Computed values

AlCl3 adsorbed on Ir(111) precovered with 4.8 AlCl per nm², 1.03 nm² cell by rev-vdW-DF2 (remark: an adsorbed state may be short-lived) → net Bader charge of the adsorbate 0.05 e, work-function difference between the surface with and without the adsorbate 0.45 eV, largest harmonic frequency of the adsorbed species 471 cm^-1
Mo(C₆H₆)₂* on H-precovered Mo(321), 10.8 H nm⁻², supercell area of 1.67 nm² by rev-vdW-DF2 (remark: an adsorbate's ring lies on the surface, and has nearly left its metal) → net Bader charge of the adsorbate -1.38 e, work-function difference between the surface with and without the adsorbate -1.09 eV, largest harmonic frequency of the adsorbed species 3091 cm^-1
CH₂ on the Ru(0001) surface at a cod precoverage of 1.3 molecules nm⁻², 1.59 nm² cell, cod: 1,5-cyclooctadiene by rev-vdW-DF2 → net Bader charge of the adsorbate -0.49 e, work-function difference between the surface with and without the adsorbate -0.09 eV, largest harmonic frequency of the adsorbed species 2940 cm^-1
MoF6 adsorbed on fluorinated anatase TiO2(101), with 5.2 terminal F and 5.2 bridging F per nm², coverage 0.86 per nm², intact by r2SCAN+rVV10 → net Bader charge of the adsorbate 0.00 e, adsorption-induced change in vacuum level, ΔE_vac -0.04 eV
AlCl3 adsorbed on Al/Ni-terminated NiAl(110) precovered with 3.2 PF3 per nm², 0.94 nm² cell by rev-vdW-DF2 → net Bader charge of the adsorbate -0.23 e, work-function difference between the surface with and without the adsorbate 0.32 eV, largest harmonic frequency of the adsorbed species 506 cm^-1
Al(CH3)2Cl adsorbed on Al-terminated γ-TiAl(110) precovered with 8.8 CH3 per nm², supercell area of 1.37 nm² by rev-vdW-DF2 (remark: the surface itself rearranges; the layer rearranges into a lower form than its reference; an adsorbed state may be short-lived; the layer has a lower arrangement that the search missed; the search may have missed a lower arrangement of the layer; may include a further rebuilding of the surface; the layer is metastable) → net Bader charge of the adsorbate -0.59 e, work-function difference between the surface with and without the adsorbate 0.15 eV, largest harmonic frequency of the adsorbed species 3069 cm^-1